Relaxed structures from a DFT study of interstitial B at the coincidence interface of Pnma NiSi(010) with Ta-terminated WC-type TaN(0001)

They can include metastable forms and reference structures, such as a clean host or a free molecule. Learned potentials proposed many of the starting structures, and made any amorphous part.

A periodic cell (BN57Ni72Si72Ta76), relaxed in r2SCAN with the first 58 atoms held:
278
Lattice="5.1101 5.5699 0 -15.3303 11.1397 0 -0.7997 1.3897 23.2833" pbc="T T T"
Ni -5.706 10.782 0.133
Si 3.203 4.311 0.188
Ni 1.537 6.147 0.25
Si -11.714 9.911 0.244
Ni -13.407 11.469 0.21
Si -9.02 13.521 0.212
Ni -1.057 0.913 0.331
Si 0.641 2.353 0.281
Si -1.726 4.547 0.31
Si -9.802 7.371 0.289
Si -7.123 8.72 0.261
Ni -8.191 11.133 0.304
Ni -10.764 12.067 0.304
Ni -5.947 6.6 0.428
Ni -0.877 6.773 0.406
Si -4.217 8.342 0.368
Si -1.801 9.191 0.352
Ni -3.2 11.145 0.428
Ni -3.438 6.082 0.469
Si 0.846 8.458 0.471
N -1.903 2.437 19.924
N 2.139 5.364 19.903
N 0.242 7.666 19.917
N -12.416 11.509 19.925
N -9.488 11.824 19.906
N -6.497 12.125 19.926
N -14.309 13.854 19.919
N -11.359 14.149 19.904
N -8.415 14.457 19.9
N -10.294 16.795 19.917
N -3.801 4.75 19.964
N -0.84 5.051 19.951
N -5.695 7.109 19.98
N -2.747 7.384 19.996
N -10.554 9.184 19.959
N -7.588 9.476 19.951
N -4.634 9.766 19.971
N -1.7 10.045 20.001
N -3.565 12.411 19.983
Ta 1.862 7.042 21.324
Ta -7.904 11.197 21.326
Ta -9.766 13.466 21.331
Ta -0.34 1.745 21.382
Ta 0.819 4.392 21.363
Ta -4.139 6.348 21.449
Ta -1.116 6.737 21.421
Ta -5.986 8.781 21.414
Ta -0.087 9.301 21.376
Ta -4.951 11.445 21.409
Ta -12.706 13.131 21.354
Ta -6.839 13.784 21.362
Ta -11.604 15.769 21.408
Ta -8.736 16.132 21.385
Ta -2.147 4.115 21.474
Ta -7.13 6.185 21.466
Ta -8.928 8.512 21.467
Ta -3.072 9.076 21.471
Ta -10.824 10.837 21.452
Ni -10.798 14.226 1.746
Si -7.126 12.465 1.808
Si -12.503 12.718 1.825
Si -9.954 16.378 1.754
Ni -0.776 3.151 1.947
Ni 1.778 3.722 1.893
Si 0.142 5.347 1.933
Si 2.62 7.22 1.95
Si -9.84 10.76 1.922
Ni -8.215 14.831 1.859
Ni -10.759 8.627 1.972
Ni -3.249 3.902 2.141
Si -4.977 5.388 2.105
Si -7.449 6.966 2.125
Ni -5.746 8.613 2.129
Si -2.355 7.16 2.155
Ni -0.653 8.705 2.224
Ni -8.215 9.215 2.199
Si -4.839 10.797 2.186
Ni -3.185 9.309 2.258
Ni -0.758 0.949 3.454
Si 0.931 2.451 3.549
Si 3.489 4.324 3.451
Ni -13.489 11.411 3.506
Ni -10.897 12.113 3.49
Si -9.209 13.614 3.503
Ni 1.797 5.874 3.617
Si -11.78 9.917 3.566
Ni -8.337 11.426 3.632
Si -1.595 4.417 3.702
Si -9.277 7.995 3.736
Ni -3.311 5.891 3.808
Ni -0.733 6.577 3.753
Si 0.958 8.088 3.78
Si -6.682 9.867 3.805
Ni -5.836 12.076 3.765
Ni -5.861 6.546 3.884
Si -4.2 8.066 3.862
Si -1.59 9.941 3.869
Ni -3.301 11.397 3.861
Si -9.999 16.405 5.137
Ni -0.612 3.089 5.245
Ni 1.936 3.744 5.216
Si 2.825 7.145 5.237
Si -10.003 10.851 5.227
Si -12.529 12.702 5.153
Ni -10.854 14.223 5.151
Ni -8.305 14.901 5.213
Si 0.273 5.276 5.337
Ni -10.889 8.656 5.322
Si -7.462 12.721 5.307
Ni -3.164 3.773 5.418
Ni -8.339 9.307 5.38
Si -4.873 5.262 5.502
Si -7.465 7.125 5.514
Si -2.314 7.15 5.458
Ni -0.622 8.656 5.486
Ni -3.208 9.311 5.532
Si -4.917 10.813 5.486
Ni -5.774 8.638 5.555
Ni -0.689 0.978 6.819
Ni -13.497 11.455 6.829
Si 0.952 2.523 6.929
Ni 1.922 5.87 6.928
Ni -8.47 11.464 6.941
Ni -10.977 12.144 6.873
Si -9.299 13.673 6.883
Si -11.789 15.441 6.879
Si -1.482 4.38 6.985
Ni -0.628 6.556 7.043
Si -9.374 8.032 7.033
Si -11.806 9.936 6.959
Ni -3.23 5.839 7.113
Si 1.06 8.059 7.107
Si -6.819 9.928 7.139
Ni -5.928 12.115 7.095
Ni -5.84 6.52 7.18
Si -4.142 8.033 7.221
Si -1.588 9.874 7.218
Ni -3.313 11.38 7.159
Si -10.015 16.457 8.445
Ni -8.314 14.972 8.534
Ni 1.993 3.721 8.567
Si 3 7.079 8.6
Ni -8.463 9.292 8.625
Si -10.045 10.966 8.596
Si -12.544 12.664 8.552
Si -7.617 12.775 8.618
Ni -10.837 14.223 8.589
Ni -0.497 3.26 8.659
Ni -3.018 3.757 8.701
Si 0.496 5.409 8.737
Si -2.201 7.052 8.72
Si -7.527 7.186 8.741
Si -4.95 10.884 8.748
Si -4.823 5.233 8.812
Ni -0.49 8.589 8.803
Ni -10.993 8.691 8.785
Ni -5.821 8.653 8.778
Ni -3.2 9.276 8.887
Ni -13.656 11.503 10.17
Ni 2.285 5.608 10.415
Ni -3.211 5.672 10.403
Ni -5.903 6.589 10.448
Ni -3.202 11.422 10.378
Ni -11.096 12.206 10.361
Si 0.844 2.602 10.473
Si -1.134 4.725 10.521
Si -9.649 7.759 10.464
Si -12.048 9.979 10.516
Ni -6.391 12.056 10.49
Si -12.073 14.569 10.495
Si -9.484 14.74 10.481
Ni -1.759 2.478 10.645
Si 4.494 6.02 10.59
Ni 0.126 6.68 10.592
Si -4.215 7.961 10.573
Si -7.357 9.69 10.602
Si -1.416 9.982 10.626
Si -8.771 12.256 10.641
Si 1.137 8.778 10.666
Ni -9.72 10.067 10.665
Ni -2.017 7.849 10.784
Ni -5.077 9.981 10.757
B -7.595 7.543 11.173
Ta -12.732 13.178 12.635
Ta 0.718 4.397 12.65
Ta 1.791 6.986 12.702
Ta -6.009 8.723 12.741
Ta -13.795 10.527 12.69
Ta -9.749 13.497 12.728
Ta -6.696 13.82 12.661
Ta -11.653 15.835 12.734
Ta -0.356 1.763 12.791
Ta -2.316 4.077 12.764
Ta -7.032 6.061 12.822
Ta -4.105 6.396 12.77
Ta -1.197 6.617 12.78
Ta -8.841 8.574 12.788
Ta -3.087 9.135 12.756
Ta -0.133 9.301 12.793
Ta -10.814 10.924 12.766
Ta -7.824 11.182 12.765
Ta -4.888 11.468 12.758
N -1.952 2.405 14.194
N 1.019 2.727 14.172
N -3.865 4.749 14.24
N -0.885 5.024 14.208
N 2.087 5.351 14.161
N -8.637 6.835 14.235
N -5.698 7.094 14.241
N -2.78 7.398 14.212
N 0.184 7.65 14.205
N -10.516 9.195 14.193
N -7.537 9.477 14.246
N -4.653 9.759 14.205
N -12.428 11.516 14.166
N -9.436 11.828 14.207
N -6.467 12.128 14.197
N -11.366 14.153 14.158
N -8.355 14.46 14.16
N -10.274 16.791 14.188
N -1.7 10.013 14.263
Ta -0.331 1.737 15.619
Ta -2.227 4.067 15.638
Ta 0.742 4.37 15.594
Ta -1.154 6.702 15.644
Ta 1.812 7.004 15.61
Ta -10.81 10.844 15.621
Ta -7.844 11.142 15.632
Ta -4.891 11.425 15.643
Ta -12.702 13.177 15.588
Ta -9.733 13.481 15.604
Ta -6.768 13.779 15.601
Ta -11.628 15.809 15.603
Ta -8.662 16.113 15.599
Ta -7.059 6.132 15.677
Ta -4.108 6.415 15.66
Ta -8.925 8.497 15.653
Ta -5.973 8.777 15.651
Ta -3.035 9.055 15.66
Ta -0.078 9.339 15.658
N 2.093 5.348 17.043
N -12.425 11.519 17.046
N -14.307 13.861 17.044
N -11.353 14.153 17.038
N -8.386 14.457 17.041
N -10.273 16.787 17.049
N -1.94 2.42 17.063
N -3.83 4.756 17.097
N -0.868 5.05 17.075
N -5.706 7.11 17.108
N -2.758 7.398 17.103
N 0.204 7.688 17.079
N -10.54 9.181 17.067
N -7.579 9.47 17.085
N -4.629 9.755 17.097
N -1.68 10.036 17.112
N -9.465 11.816 17.057
N -6.501 12.117 17.067
N -3.549 12.4 17.1
Ta -0.327 1.743 18.496
Ta -2.208 4.08 18.533
Ta 0.753 4.376 18.496
Ta -1.139 6.712 18.532
Ta 1.83 7.013 18.49
Ta -8.934 8.496 18.541
Ta -5.978 8.778 18.542
Ta -0.063 9.35 18.534
Ta -10.821 10.835 18.515
Ta -7.859 11.132 18.5
Ta -4.901 11.424 18.533
Ta -12.702 13.177 18.483
Ta -9.746 13.476 18.478
Ta -6.782 13.777 18.502
Ta -11.625 15.814 18.491
Ta -8.666 16.111 18.493
Ta -7.056 6.137 18.563
Ta -4.097 6.42 18.556
Ta -3.022 9.062 18.562

A periodic cell (BN57Ni72Si72Ta76), relaxed in r2SCAN with the first 58 atoms held:
278
Lattice="5.1101 5.5699 0 -15.3303 11.1397 0 -0.7997 1.3897 23.2833" pbc="T T T"
Ni -5.706 10.782 0.133
Si 3.203 4.311 0.188
Ni 1.537 6.147 0.25
Si -11.714 9.911 0.244
Ni -13.407 11.469 0.21
Si -9.02 13.521 0.212
Ni -1.057 0.913 0.331
Si 0.641 2.353 0.281
Si -1.726 4.547 0.31
Si -9.802 7.371 0.289
Si -7.123 8.72 0.261
Ni -8.191 11.133 0.304
Ni -10.764 12.067 0.304
Ni -5.947 6.6 0.428
Ni -0.877 6.773 0.406
Si -4.217 8.342 0.368
Si -1.801 9.191 0.352
Ni -3.2 11.145 0.428
Ni -3.438 6.082 0.469
Si 0.846 8.458 0.471
N -1.903 2.437 19.924
N 2.139 5.364 19.903
N 0.242 7.666 19.917
N -12.416 11.509 19.925
N -9.488 11.824 19.906
N -6.497 12.125 19.926
N -14.309 13.854 19.919
N -11.359 14.149 19.904
N -8.415 14.457 19.9
N -10.294 16.795 19.917
N -3.801 4.75 19.964
N -0.84 5.051 19.951
N -5.695 7.109 19.98
N -2.747 7.384 19.996
N -10.554 9.184 19.959
N -7.588 9.476 19.951
N -4.634 9.766 19.971
N -1.7 10.045 20.001
N -3.565 12.411 19.983
Ta 1.862 7.042 21.324
Ta -7.904 11.197 21.326
Ta -9.766 13.466 21.331
Ta -0.34 1.745 21.382
Ta 0.819 4.392 21.363
Ta -4.139 6.348 21.449
Ta -1.116 6.737 21.421
Ta -5.986 8.781 21.414
Ta -0.087 9.301 21.376
Ta -4.951 11.445 21.409
Ta -12.706 13.131 21.354
Ta -6.839 13.784 21.362
Ta -11.604 15.769 21.408
Ta -8.736 16.132 21.385
Ta -2.147 4.115 21.474
Ta -7.13 6.185 21.466
Ta -8.928 8.512 21.467
Ta -3.072 9.076 21.471
Ta -10.824 10.837 21.452
Ni -10.794 14.221 1.742
Si -9.951 16.369 1.745
Si -7.126 12.459 1.812
Si -12.5 12.714 1.823
Ni -0.775 3.149 1.945
Ni 1.78 3.717 1.892
Si 0.143 5.345 1.932
Si 2.619 7.221 1.948
Si -9.836 10.75 1.918
Ni -8.21 14.823 1.859
Ni -10.756 8.619 1.971
Ni -3.249 3.901 2.142
Si -4.977 5.389 2.106
Si -7.443 6.959 2.131
Ni -5.741 8.608 2.127
Si -2.349 7.158 2.159
Ni -0.65 8.707 2.225
Ni -8.21 9.208 2.203
Si -4.831 10.794 2.186
Ni -3.177 9.307 2.265
Ni -0.754 0.94 3.443
Si 3.495 4.315 3.441
Si 0.937 2.434 3.537
Ni -13.484 11.394 3.497
Ni -10.893 12.097 3.484
Si -9.203 13.594 3.495
Ni 1.803 5.868 3.61
Si -11.774 9.9 3.568
Ni -8.333 11.411 3.632
Si -1.593 4.412 3.7
Si -9.272 7.985 3.736
Ni -3.307 5.89 3.809
Ni -0.729 6.575 3.759
Si 0.955 8.089 3.785
Si -6.672 9.855 3.809
Ni -5.831 12.064 3.767
Ni -5.854 6.542 3.893
Si -4.2 8.065 3.865
Si -1.575 9.937 3.882
Ni -3.29 11.393 3.873
Si -12.516 12.675 5.144
Ni -10.849 14.203 5.137
Si -9.994 16.387 5.123
Ni -0.598 3.074 5.239
Ni 1.949 3.722 5.195
Si 2.838 7.139 5.22
Si -10.001 10.829 5.224
Ni -8.304 14.879 5.205
Si 0.284 5.247 5.313
Ni -10.883 8.634 5.328
Si -7.463 12.702 5.309
Ni -3.152 3.772 5.412
Ni -8.331 9.296 5.376
Si -4.855 5.28 5.528
Si -7.448 7.121 5.53
Si -2.311 7.152 5.459
Ni -0.612 8.665 5.516
Ni -3.204 9.311 5.526
Si -4.918 10.804 5.491
Ni -5.765 8.633 5.574
Ni -0.678 0.958 6.81
Ni -13.493 11.422 6.814
Si 0.988 2.479 6.894
Ni 1.937 5.842 6.896
Ni -8.473 11.436 6.939
Ni -10.972 12.108 6.877
Si -9.308 13.653 6.875
Si -11.774 15.411 6.868
Si -1.474 4.364 6.985
Ni -0.605 6.536 7.001
Si -9.368 8.024 7.047
Si -11.812 9.906 6.955
Ni -3.2 5.839 7.136
Si 1.105 8.035 7.082
Ni -5.937 12.105 7.09
Ni -5.816 6.529 7.243
Si -4.129 8.054 7.24
Si -6.829 9.899 7.17
Si -1.592 9.91 7.214
Ni -3.312 11.393 7.155
Si -10.014 16.441 8.445
Ni 2.01 3.675 8.546
Si -12.538 12.619 8.55
Ni -8.33 14.947 8.532
Ni -0.493 3.146 8.604
Si 0.476 5.303 8.64
Si 3.008 6.996 8.583
Si -10.037 10.916 8.605
Si -7.651 12.744 8.622
Ni -10.834 14.194 8.594
Ni -2.994 3.715 8.733
Si -2.123 7.089 8.687
Ni -0.444 8.582 8.707
Ni -8.459 9.223 8.685
Si -4.737 5.198 8.813
Si -7.523 7.136 8.827
Ni -5.82 8.644 8.829
Ni -11.026 8.659 8.772
Si -4.957 10.911 8.758
Ni -3.194 9.347 8.88
Ni -13.664 11.482 10.178
Ni 2.21 5.589 10.393
Ni -2.973 5.767 10.376
Ni -0.07 6.529 10.447
Ni -5.786 6.555 10.399
Ni -11.112 12.152 10.362
Si 0.843 2.585 10.467
Si -1.065 4.51 10.493
Si -9.809 7.71 10.513
Si -12.058 9.947 10.519
Ni -6.506 11.988 10.519
Si -12.086 14.564 10.49
Si -9.496 14.736 10.49
Ni -1.824 2.385 10.623
Si 4.461 5.968 10.585
Si -4.194 8.034 10.591
Si 1.043 8.478 10.6
Si -7.316 9.723 10.612
Si -1.557 10.07 10.595
Ni -3.221 11.596 10.597
Si -8.82 12.196 10.644
Ni -1.978 7.962 10.742
Ni -9.716 9.975 10.693
Ni -5.053 10.022 10.765
B -4.593 4.956 11.098
Ta 0.701 4.395 12.643
Ta -12.745 13.167 12.629
Ta -2.327 4.075 12.733
Ta 1.76 6.98 12.697
Ta -13.799 10.519 12.692
Ta -9.757 13.479 12.732
Ta -6.718 13.807 12.668
Ta -11.671 15.825 12.729
Ta -0.378 1.754 12.773
Ta -7.033 6.139 12.811
Ta -4.132 6.434 12.792
Ta -1.229 6.64 12.752
Ta -8.816 8.515 12.769
Ta -5.957 8.76 12.77
Ta -3.066 9.172 12.766
Ta -0.181 9.316 12.814
Ta -10.806 10.908 12.769
Ta -7.837 11.167 12.783
Ta -4.906 11.497 12.779
N -1.964 2.409 14.179
N 1.005 2.724 14.164
N -3.882 4.763 14.233
N -0.904 5.028 14.183
N 2.073 5.346 14.158
N -8.632 6.836 14.238
N -2.766 7.419 14.223
N 0.182 7.657 14.205
N -10.511 9.188 14.181
N -7.538 9.48 14.236
N -4.646 9.783 14.226
N -12.431 11.509 14.161
N -9.442 11.819 14.214
N -6.481 12.133 14.208
N -11.374 14.148 14.155
N -8.366 14.456 14.165
N -10.284 16.788 14.176
N -5.693 7.119 14.265
N -1.695 10.057 14.27
Ta -0.339 1.736 15.611
Ta -2.233 4.071 15.626
Ta 0.732 4.368 15.588
Ta -1.157 6.708 15.635
Ta 1.804 7.005 15.604
Ta -8.924 8.501 15.645
Ta -10.815 10.84 15.621
Ta -7.847 11.143 15.638
Ta -12.71 13.175 15.583
Ta -9.741 13.479 15.605
Ta -6.772 13.782 15.604
Ta -11.636 15.808 15.598
Ta -8.669 16.112 15.597
Ta -7.056 6.147 15.682
Ta -4.105 6.427 15.668
Ta -5.974 8.79 15.664
Ta -3.031 9.07 15.667
Ta -0.079 9.348 15.665
Ta -4.893 11.433 15.654
N 2.088 5.348 17.038
N -12.431 11.518 17.043
N -14.314 13.86 17.039
N -11.359 14.153 17.035
N -8.392 14.457 17.042
N -10.28 16.788 17.044
N -1.946 2.422 17.055
N -3.828 4.76 17.095
N -0.873 5.052 17.066
N -5.705 7.117 17.116
N -2.755 7.404 17.105
N 0.202 7.688 17.075
N -10.543 9.182 17.067
N -7.583 9.473 17.088
N -4.626 9.762 17.105
N -1.679 10.045 17.117
N -9.47 11.816 17.058
N -6.504 12.12 17.07
N -3.548 12.408 17.105
Ta -0.329 1.744 18.493
Ta -2.209 4.081 18.53
Ta 0.751 4.376 18.493
Ta -1.139 6.713 18.529
Ta 1.828 7.013 18.487
Ta -8.935 8.499 18.542
Ta -5.978 8.781 18.546
Ta -0.062 9.352 18.535
Ta -10.824 10.835 18.515
Ta -7.861 11.134 18.503
Ta -4.901 11.427 18.537
Ta -12.706 13.177 18.482
Ta -9.75 13.477 18.478
Ta -6.785 13.778 18.504
Ta -11.628 15.814 18.489
Ta -8.669 16.112 18.492
Ta -7.056 6.14 18.567
Ta -4.096 6.423 18.558
Ta -3.021 9.065 18.565

A periodic cell (BN57Ni72Si72Ta76), relaxed in r2SCAN with the first 58 atoms held:
278
Lattice="5.1101 5.5699 0 -15.3303 11.1397 0 -0.7997 1.3897 23.2833" pbc="T T T"
Ni -5.706 10.782 0.133
Si 3.203 4.311 0.188
Ni 1.537 6.147 0.25
Si -11.714 9.911 0.244
Ni -13.407 11.469 0.21
Si -9.02 13.521 0.212
Ni -1.057 0.913 0.331
Si 0.641 2.353 0.281
Si -1.726 4.547 0.31
Si -9.802 7.371 0.289
Si -7.123 8.72 0.261
Ni -8.191 11.133 0.304
Ni -10.764 12.067 0.304
Ni -5.947 6.6 0.428
Ni -0.877 6.773 0.406
Si -4.217 8.342 0.368
Si -1.801 9.191 0.352
Ni -3.2 11.145 0.428
Ni -3.438 6.082 0.469
Si 0.846 8.458 0.471
N -1.903 2.437 19.924
N 2.139 5.364 19.903
N 0.242 7.666 19.917
N -12.416 11.509 19.925
N -9.488 11.824 19.906
N -6.497 12.125 19.926
N -14.309 13.854 19.919
N -11.359 14.149 19.904
N -8.415 14.457 19.9
N -10.294 16.795 19.917
N -3.801 4.75 19.964
N -0.84 5.051 19.951
N -5.695 7.109 19.98
N -2.747 7.384 19.996
N -10.554 9.184 19.959
N -7.588 9.476 19.951
N -4.634 9.766 19.971
N -1.7 10.045 20.001
N -3.565 12.411 19.983
Ta 1.862 7.042 21.324
Ta -7.904 11.197 21.326
Ta -9.766 13.466 21.331
Ta -0.34 1.745 21.382
Ta 0.819 4.392 21.363
Ta -4.139 6.348 21.449
Ta -1.116 6.737 21.421
Ta -5.986 8.781 21.414
Ta -0.087 9.301 21.376
Ta -4.951 11.445 21.409
Ta -12.706 13.131 21.354
Ta -6.839 13.784 21.362
Ta -11.604 15.769 21.408
Ta -8.736 16.132 21.385
Ta -2.147 4.115 21.474
Ta -7.13 6.185 21.466
Ta -8.928 8.512 21.467
Ta -3.072 9.076 21.471
Ta -10.824 10.837 21.452
Ni -10.808 14.218 1.745
Si -9.964 16.367 1.745
Si -7.167 12.472 1.824
Si -12.513 12.71 1.827
Ni -0.788 3.142 1.941
Ni 1.769 3.711 1.895
Si 0.132 5.335 1.927
Si -9.854 10.752 1.919
Ni -8.224 14.823 1.862
Si 2.61 7.211 1.951
Ni -10.777 8.619 1.969
Ni -3.263 3.894 2.145
Si -4.987 5.383 2.102
Si -7.464 6.964 2.121
Ni -5.763 8.612 2.126
Si -2.371 7.162 2.154
Ni -0.667 8.701 2.225
Ni -8.236 9.206 2.191
Si -4.86 10.797 2.187
Ni -3.201 9.31 2.253
Ni -0.777 0.932 3.448
Si 3.474 4.307 3.448
Si 0.911 2.426 3.536
Ni -13.508 11.388 3.499
Ni -10.919 12.095 3.489
Si -9.23 13.597 3.5
Ni 1.776 5.852 3.61
Si -11.8 9.896 3.572
Ni -8.368 11.412 3.637
Si -1.617 4.402 3.696
Ni -0.758 6.562 3.747
Si -9.308 7.995 3.731
Ni -3.333 5.884 3.8
Si 0.933 8.066 3.772
Si -6.709 9.862 3.799
Ni -5.866 12.073 3.763
Ni -5.886 6.546 3.879
Si -4.225 8.065 3.856
Si -1.616 9.944 3.859
Ni -3.328 11.399 3.852
Ni -10.882 14.195 5.146
Si -10.025 16.384 5.132
Ni -0.642 3.059 5.242
Ni 1.913 3.707 5.197
Si 2.799 7.127 5.22
Si -10.042 10.832 5.234
Si -12.546 12.659 5.155
Ni -8.339 14.873 5.216
Si 0.231 5.228 5.312
Ni -10.921 8.636 5.331
Si -7.498 12.699 5.317
Ni -3.202 3.755 5.399
Si -2.351 7.157 5.443
Ni -8.373 9.304 5.377
Si -4.901 5.261 5.491
Si -7.509 7.137 5.497
Ni -0.655 8.653 5.471
Ni -3.24 9.316 5.516
Si -4.958 10.808 5.48
Ni -5.81 8.643 5.551
Ni -0.728 0.942 6.825
Ni -13.536 11.407 6.833
Si 0.953 2.447 6.88
Ni 1.884 5.818 6.87
Ni -8.514 11.434 6.948
Ni -11.013 12.099 6.894
Si -9.353 13.655 6.891
Si -11.806 15.404 6.871
Si -1.571 4.308 7.005
Ni -0.674 6.52 6.993
Si -9.411 8.025 7.048
Si -11.855 9.889 6.974
Ni -3.253 5.843 7.103
Ni -5.896 6.564 7.14
Si 0.988 8.04 7.083
Ni -3.357 11.389 7.135
Ni -5.975 12.106 7.092
Si -4.184 8.059 7.222
Si -6.867 9.906 7.16
Si -1.637 9.909 7.188
Ni 1.968 3.653 8.533
Si 0.38 5.189 8.516
Si 2.883 7.015 8.548
Si -10.072 16.433 8.477
Ni -0.546 3.048 8.596
Si -10.076 10.902 8.618
Si -12.579 12.594 8.578
Si -7.694 12.742 8.629
Ni -10.884 14.181 8.611
Ni -8.381 14.948 8.559
Ni -3.116 3.684 8.696
Si -4.846 5.287 8.671
Si -2.214 7.052 8.691
Ni -8.497 9.216 8.681
Si -4.969 10.899 8.742
Si -7.568 7.118 8.816
Ni -11.071 8.646 8.801
Ni -5.871 8.655 8.802
Ni -0.567 8.666 8.786
Ni -3.221 9.288 8.899
Ni -0.475 6.413 10.098
Ni -13.714 11.466 10.22
Ni 2.008 5.662 10.365
Ni -5.945 6.605 10.413
Ni -11.139 12.132 10.377
Si 0.878 2.551 10.455
Si -9.803 7.672 10.516
Si -12.087 9.942 10.533
Ni -6.548 12.015 10.519
Si -12.151 14.632 10.486
Si -9.576 14.745 10.521
Ni -1.95 2.359 10.599
Si -0.894 4.327 10.561
Si 4.319 5.973 10.557
Si -4.356 8.048 10.604
Si 0.869 8.128 10.616
Si -7.36 9.717 10.607
Si -1.471 10.031 10.632
Ni -3.248 11.52 10.568
Ni -4.142 4.833 10.727
Ni -9.748 9.94 10.703
Si -8.861 12.178 10.65
Ni -2.178 7.867 10.784
Ni -5.126 10.053 10.76
B -2.373 5.822 10.972
Ta -12.725 13.155 12.631
Ta -0.36 1.729 12.748
Ta -2.283 4.094 12.717
Ta 0.751 4.356 12.672
Ta -4.063 6.446 12.735
Ta 1.81 6.974 12.748
Ta -13.759 10.496 12.71
Ta -6.702 13.802 12.676
Ta -11.646 15.802 12.723
Ta -7.022 6.143 12.788
Ta -1.094 6.711 12.784
Ta -8.819 8.517 12.78
Ta -5.963 8.763 12.776
Ta -3.046 9.182 12.755
Ta -0.103 9.35 12.826
Ta -10.784 10.905 12.777
Ta -7.824 11.165 12.783
Ta -4.894 11.497 12.782
Ta -9.735 13.466 12.752
N -1.933 2.408 14.188
N 1.028 2.714 14.167
N -3.831 4.781 14.217
N -0.869 5.042 14.18
N 2.11 5.335 14.189
N -8.624 6.838 14.243
N -5.667 7.118 14.237
N -2.725 7.42 14.204
N 0.233 7.691 14.239
N -10.498 9.184 14.19
N -7.529 9.479 14.241
N -4.626 9.783 14.222
N -12.413 11.502 14.171
N -9.427 11.811 14.226
N -6.469 12.13 14.211
N -11.352 14.138 14.161
N -8.345 14.445 14.182
N -10.259 16.778 14.171
N -1.671 10.065 14.253
Ta -0.321 1.734 15.607
Ta -2.206 4.078 15.623
Ta 0.751 4.369 15.599
Ta -4.08 6.436 15.647
Ta -1.13 6.717 15.643
Ta 1.83 7.009 15.623
Ta -10.802 10.835 15.628
Ta -7.834 11.138 15.642
Ta -12.694 13.17 15.587
Ta -9.727 13.473 15.615
Ta -6.76 13.776 15.611
Ta -11.618 15.804 15.602
Ta -8.654 16.107 15.603
Ta -7.036 6.149 15.671
Ta -8.911 8.497 15.65
Ta -5.955 8.787 15.659
Ta -3.008 9.075 15.657
Ta -0.053 9.363 15.661
Ta -4.879 11.43 15.655
N 2.104 5.347 17.047
N -12.42 11.515 17.049
N -14.302 13.857 17.042
N -11.348 14.15 17.04
N -8.381 14.454 17.049
N -10.268 16.787 17.046
N -1.928 2.427 17.06
N -3.811 4.77 17.091
N -0.858 5.057 17.07
N -5.69 7.118 17.108
N -2.741 7.408 17.099
N 0.219 7.697 17.082
N -10.533 9.179 17.073
N -7.571 9.47 17.09
N -4.612 9.76 17.102
N -1.664 10.049 17.112
N -9.459 11.812 17.064
N -6.493 12.117 17.074
N -3.536 12.405 17.105
Ta -0.322 1.744 18.493
Ta -2.201 4.084 18.529
Ta 0.758 4.377 18.496
Ta -1.131 6.716 18.53
Ta 1.837 7.016 18.491
Ta -8.929 8.497 18.543
Ta -5.971 8.78 18.544
Ta -0.053 9.356 18.534
Ta -10.818 10.833 18.518
Ta -7.855 11.132 18.505
Ta -4.895 11.426 18.537
Ta -12.7 13.175 18.483
Ta -9.744 13.475 18.482
Ta -6.779 13.776 18.506
Ta -11.622 15.813 18.491
Ta -8.664 16.11 18.495
Ta -7.049 6.141 18.562
Ta -4.088 6.425 18.552
Ta -3.013 9.066 18.561
